crystal; symmetry; system; theory; result
full-Heusler GaCo2V; -; Al substitutional on Co, 1 in 16; DFT (PBEsol); "lattice constant a 5.710 Å; mean distance from the doped site to its 8 nearest neighbours 2.547 Å; change in volume per atom 1.385 %"
InY2LaO; No. 123; neutral La-on-In antisite defect, 30-atom cell, from the pure elements; SevenNet-0 (machine-learned potential); defect formation energy 1.9 eV
ordered Zr0.75Ti0.25Pd3; No. 164; -; optB88-vdW; density of states within about 0.4 eV of the Fermi level 0.294 states/eV per atom
AgPtSc; No. 129; neutral Ag vacancy, 24-atom cell, from the pure elements; MACE-MPA-0 (machine-learned potential); defect formation energy 1.1 eV